First-principles data

sodium tetrahydroxozincate (P2<sub>1</sub>/c, monoclinic); r2SCAN with spin–orbit coupling; valence-band spin splitting 0.00 meV; valence-band linear Rashba/Dresselhaus spin-splitting coefficient 0.00 eV Å; SOC-induced conduction-band spin splitting 0.00 meV; linear spin-splitting coefficient of the conduction band 0.00 eV Å
Ni2VTe2Se (P21/m); r2SCAN+rVV10; bulk modulus K 32 GPa
CrIr (Pmma); r2SCAN; elastic tensor component C<sub>44</sub> 145 GPa; elastic tensor component C<sub>55</sub> 94.9 GPa; elastic tensor component C<sub>66</sub> 143 GPa
SrPa2Se5 (I4/mcm); r2SCAN+rVV10; Fermi-level DOS including spin-orbit effects 0.74 per eV per atom
cadmium sulfate (Cmcm, orthorhombic); r2SCAN shifted to the HSE06 gap; n(0) 1.66; ε<sub>inf</sub> 2.77; optical constant n at 589 nm 1.68; Δn (long-wavelength limit) 0.029; birefringence at 589 nm 0.029; ν<sub>d</sub> 69
AlIr<sub>4</sub>Sc<sub>3</sub> (Pmmm, orthorhombic); r2SCAN; absorption cross section per particle volume (C<sub>abs</sub>/V) for a small sphere immersed in water, 400 to 700 nm 19 μm²/μm³; absorption cross section per particle volume (C<sub>abs</sub>/V) for a small sphere immersed in water, 700 to 1350 nm 4.7 μm²/μm³
InSr<sub>11</sub>Sb<sub>9</sub> (Iba2, orthorhombic); r2SCAN; r2SCAN band gap without spin-orbit coupling 1.18 eV
ULi<sub>2</sub>SeS<sub>2</sub> (C2/m, monoclinic); r2SCAN; computed band-gap energy (incl. SOC) 0.00 eV
Bi<sub>2</sub>SmO<sub>4</sub>I (P4/mmm, tetragonal); r2SCAN; electric field gradient V<sub>zz</sub> at Bi -18.8 ×10²¹ V/m²; η of the EFG at Bi 0.00; size of the Bi NMR quadrupolar coupling C<sub>Q</sub> 192 MHz; maximum bismuth nuclear quadrupole resonance (NQR) frequency 32.0 MHz; electric field gradient V<sub>zz</sub> at O 7.18 ×10²¹ V/m²; η of the EFG at O 0.81
RuNbLa (P4/nmm, tetragonal); r2SCAN; elastic tensor component C<sub>11</sub> 147 GPa; elastic tensor component C<sub>12</sub> 93.1 GPa; elastic tensor component C<sub>13</sub> 73.6 GPa; elastic tensor component C<sub>33</sub> 100 GPa; elastic tensor component C<sub>44</sub> 13.5 GPa; elastic tensor component C<sub>66</sub> 43.0 GPa
RuRhF<sub>6</sub> (R-3, rhombohedral); r2SCAN; elastic tensor component C<sub>11</sub> 97.3 GPa; elastic tensor component C<sub>12</sub> 21.1 GPa; elastic tensor component C<sub>13</sub> 53.2 GPa; elastic tensor component C<sub>33</sub> 109 GPa; elastic tensor component C<sub>44</sub> 62.7 GPa; elastic tensor component C<sub>14</sub> -29.9 GPa
Sn<sub>3</sub>Rb<sub>4</sub>Cl<sub>10</sub> (I4/mmm, tetragonal); r2SCAN+rVV10 shifted to the HSE06 gap; computed absorption onset energy minus bandgap 0.00 eV; E<sub>onset</sub> (direct absorption, α = 10/μm) 2.26 eV; optical absorption coefficient for vertical transitions at a wavelength of 589 nm 5.2 per μm; ideal solar cell efficiency for a 0.5 μm thick absorber with direct absorption only 31.9 %